Computed values

Crystal & Space group & Case & Functional & Result \\
\hline
BaTeF6 & P-1 & - & r2SCAN+rVV10 & ΔE vs. competing phases 18 meV atom⁻¹ \\
OsIr$_{3}$Al$_{4}$ & Im$\bar{3}$m & (3 2 1) face & DFT (PBEsol) & E$_{surf}$ 2.9 J/m^2 \\
LiFe$_{4}$InO$_{8}$ & F$\bar{4}$3m & temperature: 300, grain: 50 & Boltzmann equation in PET-OMat, on a structure that the potential relaxed and DFT didn't & relative coherence contribution to the lattice thermal conductivity at 300 K (BTE, machine-learned potential) 4.83 %; proportion of heat-carrying phonon scattering due to 4-phonon interactions at 300 K (Peierls-Boltzmann equation, machine-learning force field) 3.5 %; thermal-conductivity-weighted median phonon mean free path at 300 K from the BTE with a machine-learning interatomic potential 81.8 nm; lattice thermal conductivity along the a axis at 300 K from the Boltzmann transport equation with a machine learning interatomic potential 11.08 W/(m K); κ$_{L}$ along b at 300 K (BTE, MLIP) 11.08 W/(m K); lattice contribution to the c-axis thermal conductivity at 300 K from Boltzmann transport theory with a machine learning potential (MLP) 11.08 W/(m K) \\
ZrNbV$_{3}$Mo & R3m & - & DFT (r2SCAN) & ρ 7.38 g cm⁻³; ΔE vs. competing phases 24 meV atom⁻¹; cohesive energy E$_{c}$ 5.33 eV per atom; DOS at the Fermi level 1.40 per eV per atom \\
YCoWO$_{6}$ & Pna2$_{1}$ & (3 1 0) face, non-spin-polarized & r2SCAN+rVV10 & IP 5.9 eV \\
K$_{2}$GaAlSn$_{4}$ & Cc & temperature: 600, bands: hse06, carriers: holes, doping: 19 & r2SCAN's bands fitted to HSE06's (with spin-orbit coupling) & E$_{CBM}$ − E$_{VBM}$ of the bands used (HSE06+SOC) 0.62 eV \\
CoNi$_{2}$Si$_{6}$ & C2/c & (1 3 $\bar{3}$) face, non-spin-polarized & DFT (PBEsol) & E$_{surf}$ 1.6 J/m^2 \\
La2SnO & P4/nmm & spin-orbit: if heavy & Ziman's formula (on r2SCAN's electron-phonon coupling, with PBEsol's spin-orbit correction) & phonon-limited TCR at 300 K (r2SCAN, including any SOC correction) 0.367 % per K \\